DFT results

- SrO (Fm3̄m, cubic), decohesion between adjacent (210) planes, with a stepped cut in a cell of 5.16 × 11.54 Å: HSE06 on r2SCAN geometries (remark: not checked against measurements; may depend on the slab's thickness) relaxed work of separation (both faces together, for the lowest structure found in r2SCAN) 1.59 J/m²
- AlN (P6₃mc, hexagonal), C substituting for N at an a-type threading edge dislocation (TED), Burgers vector 1/3⟨11-20⟩, line along [0001], glide plane (1-100), core structure: 4 ring, one defect per 10.0 Å of line: r2SCAN meta-GGA (remark: this method missed its lab check in Si) binding energy to the dislocation (positive if they attract, Fermi level 0.56 eV above the valence band) 3.00 eV, binding energy to the dislocation (positive if they attract, Fermi level 3.09 eV above the valence band) 1.97 eV
- Si dangling bond (backed by two O and one Si) with added CH3 near the interface of SiO2 on Si0.75Ge0.25(110) strained to Si, 1.4 Å into the amorphous SiO2 from interface 1: HSE06 hybrid DFT (remark: one site in one model) net spin moment (charge state 0) 0.00 μB
- second transition state in the aqueous oxidation of the Ge-Ge bond of Ge(OGeH3)(GeH3)2-GeH3 (a cluster model of germanium under its native oxide) by HO2⁻, 3 further explicit waters, etchant at 1 mol/L, multistep oxidation; at this point: Ge-O forms, Ge-Ge breaks and O-O breaks: ωB97M-V/SMD//B3LYP-D4 Ge-Ge Wiberg bond order (bond to the leaving group) 0.59, intrinsic atomic orbital charge on the central Ge 0.65 e, intrinsic atomic orbital charge on the leaving Ge 0.14 e